Task: estimate the r2SCAN result for the (100) surface of Cd5Se2Te3 (Imm2) (9.0 Å film).
Answer: E_vac − E_CBM 3.91 eV

Task: estimate the HSE12 result for a (110)-oriented orthorhombic Hg2MgSSe2 surface (#36) (12.6 Å thin film).
Answer: E_vac − E_CBM 4.20 eV

Task: estimate the rVV10 result for a freestanding sheet of rhombohedral titanium tin platinum sulfide (TiSnPtS6) (#146) (1L) (remark: doubtful).
Answer: E_vac − E_CBM 5.74 eV

Q: What does r2SCAN+D3(BJ) give for the (110) face of tetragonal beryllium zinc sulfide (BeZnS2) (#122) (7.2 Å thin film)?
A: The E_vac − E_CBM is 2.86 eV.

Q: What does HSE12+SOC give for a (001)-oriented tetragonal Ca5Se4Te surface (#87) (6.0 Å thin film)?
A: The E_vac − E_CBM is 2.00 eV.

Q: What does PBEsol give for a (010)-oriented monoclinic AlGaBAs3 surface (#8) (5.6 Å thin film)?
A: The E_vac − E_CBM is 5.04 eV.

Q: What does optB86b-vdW give for a freestanding sheet of monoclinic In2Sb4Se4Te5 (#8) (2-layer)?
A: The E_vac − E_CBM is 4.98 eV.

Q: What does PBEsol give for the (110) face of monoclinic strontium silver telluride (SrAg2Te2) (#15) (9.7 Å thin film)?
A: The E_vac − E_CBM is 3.48 eV.

Q: What does HSE06 give for the (100) face of tetragonal francium sodium hydride (FrNaH2) (#129) (13.5 Å thin film)?
A: The E_vac − E_CBM is 0.84 eV.

Task: estimate the PBEsol result for the (001) surface of LiO2 (Pbca) (11.0 Å film).
Answer: E_vac − E_CBM 4.45 eV

Task: estimate the HISS+SOC result for the (100) face of monoclinic indium gallium antimonide (In5GaSb6) (#5) (13.7 Å thin film).
Answer: E_vac − E_CBM 3.86 eV

Task: estimate the r2SCAN+D3(BJ) result for a sheet of Bi2Se2Te (R3m) (1 layer) (remark: doubtful).
Answer: E_vac − E_CBM 4.40 eV